Simulation summary

compound	symmetry	case	theory	remark	result
Sc₂SeTe₂	No. 166	2D sheet, 1-layer slab	LDA	-	electron affinity χ 5.25 eV
chromium tribromide (CrBr₃)	No. 148	2D sheet, 2 layers thick	r²SCAN+rVV10	-	magnetic moment 0.75 μ_B/atom
Al₄GeO₈ (001)	No. 12	slab thickness = 22.9 Å	MACE-MPA-0 (machine-learned potential)	-	surface energy per unit area 1.27 J/m^2
nickel cobalt sulfide (NiCo₂S₄)	No. 141	neutral S_Co, 28-atom cell, μ_i = μ_i(pure element)	LDA	doubtful: it includes the strain energy of another functional's geometry	formation enthalpy 2.21 eV